When Y_Th in Th3SnO7 (P4/nmm) is calculated with r2SCAN+rVV10, against HSE06's band edges, the E_A − E_V of the dopant is 0.42 eV and the ionisation energy of the defect's deepest level with respect to the closer band edge is 0.42 eV.
When Li_Mg in Mg3ZnO4 (Pm-3m) is calculated with a hydrogen-like model (on r2SCAN's band mass) (remark: a hydrogen-like estimate), the E_A − E_V of the dopant is 0.09 eV and the ionisation energy of the defect's deepest level with respect to the closer band edge is 0.09 eV.
When Li_Be in MgBe2Te3 (Cmc21) is calculated with r2SCAN, against HSE06's band edges, the E_A − E_V of the dopant is 0.18 eV and the ionisation energy of the defect's deepest level with respect to the closer band edge is 0.18 eV.
When In on Sn's site in HfSnO3 (P21/c) is calculated with r2SCAN+rVV10, against HSE06's band edges, the E_A − E_V of the dopant is 0.76 eV and the ionisation energy of the defect's deepest level with respect to the closer band edge is 0.76 eV.
When S_Cl in Tl3CdBr2Cl3 (C2/m) is calculated with r2SCAN+rVV10, against HSE06's band edges, the E_A − E_V of the dopant is 0.38 eV and the ionisation energy of the defect's deepest level with respect to the closer band edge is 0.38 eV.
When P_S in Ca3GeS4 (Pmn21) is calculated with r2SCAN, against HSE06's band edges, the E_A − E_V of the dopant is 0.24 eV and the ionisation energy of the defect's deepest level with respect to the closer band edge is 0.24 eV.
We ran r2SCAN+rVV10, against HSE06's band edges on As on Se's site in Sr3GeSe4 (I-43m) and found that its E_A − E_V of the dopant is 0.92 eV and its ionisation energy of the defect's deepest level with respect to the closer band edge is 0.92 eV.
We ran r2SCAN+rVV10, against HSE06's band edges on Sb_Te in CdBeTe2 (Pna21) and found that its E_A − E_V of the dopant is 0.55 eV and its ionisation energy of the defect's deepest level with respect to the closer band edge is 0.55 eV.
When Li_Be in CdBeS2 (I-42d) is calculated with r2SCAN+rVV10, against HSE06's band edges, the E_A − E_V of the dopant is 0.50 eV and the ionisation energy of the defect's deepest level with respect to the closer band edge is 0.50 eV.
When P_S in KYMgCdSeS3 (R3m) is calculated with r2SCAN+rVV10, against HSE06's band edges, the E_A − E_V of the dopant is 0.80 eV and the ionisation energy of the defect's deepest level with respect to the closer band edge is 0.80 eV.
We ran r2SCAN, against HSE06's band edges on Li on Zn's site in Zn2SnSiN4 (Pc) and found that its E_A − E_V of the dopant is 0.52 eV and its ionisation energy of the defect's deepest level with respect to the closer band edge is 0.52 eV.
We ran r2SCAN+rVV10, against HSE06's band edges on Ge on As's site in LiAl7As6Se2 (Pmc21) and found that its E_A − E_V of the dopant is 0.40 eV and its ionisation energy of the defect's deepest level with respect to the closer band edge is 0.40 eV.
When Li_Be in α-beryllium dichloride is calculated with r2SCAN+rVV10, against HSE06's band edges, the E_A − E_V of the dopant is 2.64 eV and the ionisation energy of the defect's deepest level with respect to the closer band edge is 2.64 eV.
When Si_P in GaAl3P4 (P3m1) is calculated with r2SCAN, against HSE06's band edges, the E_A − E_V of the dopant is 0.72 eV and the ionisation energy of the defect's deepest level with respect to the closer band edge is 0.72 eV.
When N_O in Cu2GaAlO4 (R-3m) is calculated with r2SCAN, against HSE06's band edges, the E_A − E_V of the dopant is 0.61 eV and the ionisation energy of the defect's deepest level with respect to the closer band edge is 0.61 eV.
When Mg_Ga in ZnGa2GeN4 (Pmn21) is calculated with r2SCAN, against HSE06's band edges, the E_A − E_V of the dopant is 0.31 eV and the ionisation energy of the defect's deepest level with respect to the closer band edge is 0.31 eV.